formula	space group	system	method	remark	highest optical phonon frequency at Γ [cm⁻¹]
antiperovskite SnBa₃O	Pm3̄m	-3% [001] uniaxial strain	MACE-MPA-0 (machine-learned potential)	without LO-TO splitting	178
Ti8PdAuZn2	I4/mmm	-	PBEsol	without LO-TO splitting	294
Al₂Hg₂Y	I4/mmm	-	GAM	without LO-TO splitting	295
CoTa₅Si₂	P4̄m2	-	PET-OMat-S (machine-learned potential)	without LO-TO splitting	302
In₂ZnGeAs₄	I4̄2m	-	PET-OMat-S (machine-learned potential)	without LO-TO splitting	236
BiPbAsS₅	P1̄	-	PBEsol	without LO-TO splitting	413
Cu₄AgNb	F4̄3m	-	LDA	without LO-TO splitting	400
Sn₂GaLu	P4/nmm	-	HSE06	without LO-TO splitting	160
methane	I4̄3m	at 0.5 gigapascals	r2SCAN+D3(BJ)	without LO-TO splitting	3160
BaSiF6	Fm-3m	-	PBEsol	without LO-TO splitting	688
PdV₂AsS₄	P312	-	PET-MAD-S 1.6 (machine-learned potential)	without LO-TO splitting	481
CuBaSeF	P4/nmm	-	PBEsol	without LO-TO splitting	272
ReRb₂CsO₄	I4̄2m	-	MACE-MPA-0 (machine-learned potential)	without LO-TO splitting	790
MnCo2B4	Immm	-	PBEsol	without LO-TO splitting	927
Mo₂W₂RuTa	I4/mmm	-	PET-OMat-S (machine-learned potential)	without LO-TO splitting	231
TiIrCoPt	F-43m	-	PBEsol	without LO-TO splitting	185